Simulation summary

- Ta2HgBr6 [C2/m]: r2SCAN+D3(BJ) formation energy -0.94 eV per atom
- MoV6W [P4/mmm]: SevenNet-l3i5 (machine-learned potential) formation energy -0.07 eV per atom
- Ga2Ir2Mg [P4/mbm]: OFR2 formation energy -0.48 eV per atom
- InMnNZn2 [P4/mmm]: HSE06 hybrid DFT (remark: doubtful: it includes the strain energy of another functional's geometry) formation energy 0.21 eV per atom
- WMoSe4 [Cmm2]: DFT-LDA (remark: doubtful: it includes the strain energy of another functional's geometry) formation energy -0.65 eV per atom
- ZrTeSe [P-3m1]: HSE06+D3(BJ) formation energy -1.29 eV per atom
- FeNiSe4 [P21/c]: WC (remark: doubtful: it includes the strain energy of another functional's geometry) formation energy -0.36 eV per atom
- U2Zr [P6/mmm]: MS1 formation energy 0.16 eV per atom
- Ba2Cd4InSi3 [P-4m2]: HSE06 hybrid DFT formation energy -0.25 eV per atom
- Fe2Ga5InSc8 [I4/mmm]: PET-OMat-S (machine-learned potential) formation energy -0.47 eV per atom
- Nb4S5Se3 [P3m1]: rev-vdW-DF2 (remark: doubtful: it includes the strain energy of another functional's geometry) formation energy -1.05 eV per atom
- CdCl6Sn [R-3]: HSE06 hybrid DFT formation energy -1.01 eV per atom
- NiPdRh4Zn6 [I4/mmm]: MACE-MPA-0 (machine-learned potential) formation energy -0.41 eV per atom
- SrW2O6 [C2/m]: DFT (PBEsol) formation energy -2.44 eV per atom
- BaO6Ta4 [P4/mmm]: DFT-LDA (remark: doubtful: it includes the strain energy of another functional's geometry) formation energy -2.82 eV per atom
- CuAgPtNiAl4 [Pmmm]: rMS-RPBEl (remark: doubtful: it includes the strain energy of another functional's geometry) formation energy -0.51 eV per atom
- Au8Li [I4/mmm]: DFT (PBEsol) formation energy -0.16 eV per atom
- C2TaV2 [Cmc21]: MS-B86bl (remark: doubtful: it includes the strain energy of another functional's geometry) formation energy -0.50 eV per atom
- NiRhTa4 [I422]: optB86b-vdW formation energy -0.27 eV per atom
- Co2CuNb3 [P4/mmm]: HSE06 hybrid DFT formation energy 0.24 eV per atom
- Ru4Ta [I4/m]: r2SCAN meta-GGA formation energy -0.09 eV per atom
- wurtzite CGe: DFT (PBEsol) formation energy 0.37 eV per atom
- CdCu2HfSe4 [P1]: SG4 (remark: doubtful: it includes the strain energy of another functional's geometry) formation energy -0.45 eV per atom
- KN2P [Fd-3m]: PET-MAD-S 1.6+D3(BJ) (machine-learned potential) formation energy -0.80 eV per atom